Computed values

Calculations on tetragonal CrFe4 (I4/mmm, tetragonal) with r²SCAN (remark: doubtful) yield a wavenumber of the lowest-lying optical phonon at the Brillouin zone centre (negative if imaginary) of 148.3 cm^-1. With optB88-vdW, we obtain for tetragonal MgLaGe2 (P4/mmm, tetragonal) a wavenumber of the lowest-lying optical phonon at the Brillouin zone centre (negative if imaginary) of 81.25 cm^-1. Calculations on orthorhombic PdSbAs (Pmn21, orthorhombic) (+1.6% biaxial strain in the (001) plane) with HSE yield a wavenumber of the lowest-lying optical phonon at the Brillouin zone centre (negative if imaginary) of 82.67 cm^-1. With MACE-MPA-0 (machine-learned potential), we obtain for tetragonal YZnSn2 (P4/nmm, tetragonal) (-0.5% biaxial strain in the (001) plane) a wavenumber of the lowest-lying optical phonon at the Brillouin zone centre (negative if imaginary) of 49.00 cm^-1. Calculations on tetragonal Ga4AsPSb2 (I-4, tetragonal) (+0.5% uniaxial strain along [100]) with HSE yield a wavenumber of the lowest-lying optical phonon at the Brillouin zone centre (negative if imaginary) of 72.03 cm^-1. With PET-OMat-S+D3(BJ) (machine-learned potential), we obtain for orthorhombic SbNS2Cl6 (Immm, orthorhombic) a wavenumber of the lowest-lying optical phonon at the Brillouin zone centre (negative if imaginary) of -25.12 cm^-1. With r²SCAN, we obtain for B3N2Sb (P3m1) a wavenumber of the lowest-lying optical phonon at the Brillouin zone centre (negative if imaginary) of 97.38 cm^-1. Calculations on tetragonal SrMg2ZnGa (I4mm, tetragonal) with PET-OMAD-S (machine-learned potential) yield a wavenumber of the lowest-lying optical phonon at the Brillouin zone centre (negative if imaginary) of 99.35 cm^-1. With GGA-PBEsol, we obtain for monoclinic Ta6O (C2/m, monoclinic) (at 20 GPa) a wavenumber of the lowest-lying optical phonon at the Brillouin zone centre (negative if imaginary) of 99.14 cm^-1. Calculations on rhombohedral Mg2Hg2ZnS5 (R3m, rhombohedral) with GGA-PBEsol yield a wavenumber of the lowest-lying optical phonon at the Brillouin zone centre (negative if imaginary) of 20.08 cm^-1. Calculations on Ag2Ga2S3Te (C2) (+1.5% biaxial strain in the (001) plane) with GGA-PBEsol yield a wavenumber of the lowest-lying optical phonon at the Brillouin zone centre (negative if imaginary) of 29.39 cm^-1. Calculations on tetragonal Y4CuZn (P4/mmm, tetragonal) (on the lattice of Y4AgZn) with MACE-MPA-0 (machine-learned potential) yield a wavenumber of the lowest-lying optical phonon at the Brillouin zone centre (negative if imaginary) of 53.74 cm^-1. Calculations on cubic AuNiIn (F-43m, cubic) (on the lattice of AuAgIn) with DFT-LDA yield a wavenumber of the lowest-lying optical phonon at the Brillouin zone centre (negative if imaginary) of 93.33 cm^-1. Calculations on rhombohedral InGa3Te2Se2 (R3m, rhombohedral) with HSE06+D3(BJ) yield a wavenumber of the lowest-lying optical phonon at the Brillouin zone centre (negative if imaginary) of 23.76 cm^-1. With GGA-PBEsol, we obtain for orthorhombic Mo2WAl9 (Fmmm, orthorhombic) a wavenumber of the lowest-lying optical phonon at the Brillouin zone centre (negative if imaginary) of -46.91 cm^-1. Calculations on monoclinic Ag2GeS3 (Cc, monoclinic) (-1% biaxial strain in the (010) plane) with r²SCAN yield a wavenumber of the lowest-lying optical phonon at the Brillouin zone centre (negative if imaginary) of 16.78 cm^-1. With rVV10, we obtain for MnTeF (P3m1) (on the lattice of MnSeF) a wavenumber of the lowest-lying optical phonon at the Brillouin zone centre (negative if imaginary) of 117.9 cm^-1. With HSE, we obtain for trigonal La3As2Bi (P-3m1, trigonal) (on the lattice of Y3As2Bi) a wavenumber of the lowest-lying optical phonon at the Brillouin zone centre (negative if imaginary) of 92.62 cm^-1. Calculations on TaRh2Al (P4/mmm) with HSE yield a wavenumber of the lowest-lying optical phonon at the Brillouin zone centre (negative if imaginary) of 129.9 cm^-1. Calculations on A15 Ta3Au (-1% biaxial strain in the (001) plane) with r²SCAN yield a wavenumber of the lowest-lying optical phonon at the Brillouin zone centre (negative if imaginary) of 73.02 cm^-1. With GGA-PBEsol, we obtain for trigonal InGa3AsSb3 (P3m1, trigonal) (on the lattice of InGa3PSb3) a wavenumber of the lowest-lying optical phonon at the Brillouin zone centre (negative if imaginary) of 27.30 cm^-1. Calculations on TiNbSn2As2 (P4mm) with GGA-PBEsol yield a wavenumber of the lowest-lying optical phonon at the Brillouin zone centre (negative if imaginary) of 48.63 cm^-1. Calculations on B5N3PAs (Imm2) (+3% biaxial strain in the (100) plane) with r²SCAN yield a wavenumber of the lowest-lying optical phonon at the Brillouin zone centre (negative if imaginary) of 161.0 cm^-1. Calculations on cubic TaMn4Ru (F-43m, cubic) (+1% biaxial strain in the (111) plane) with r²SCAN yield a wavenumber of the lowest-lying optical phonon at the Brillouin zone centre (negative if imaginary) of 98.39 cm^-1.